Simulation summary

According to a dielectric-dependent hybrid + spin-orbit coupling, the β-Al₀.₂₅Ga₁.₇₅O₃/β-Al₁.₅Ga₀.₅O₃ interface on a (001) β-AlGaO₃ substrate (remark: this method failed a lab check: barrier for holes) has a VBM of β-Al₀.₂₅Ga₁.₇₅O₃ relative to β-Al₁.₅Ga₀.₅O₃ of 0.263 eV. According to r²SCAN+rVV10 with HSE06 band edges, cubic Cs₂PbCl₆(111) deposited on cubic Cs₂SnCl₆(111) has a VBM of Cs₂PbCl₆ relative to Cs₂SnCl₆ of -0.0649 eV and a CBM of Cs₂PbCl₆ relative to Cs₂SnCl₆ of -1.56 eV. According to r2SCAN, Tb on AlGaAs2(001) has a specific interfacial energy of -2.83 J m⁻². According to r²SCAN+rVV10, P-3m1 MgCl2(0001) on P63/mmc InSe(0001) has a work of separation of 0.177 J m⁻², a minimum atom–atom distance between film and substrate of 3.59 Å and an interface dipole of -0.0605 eV.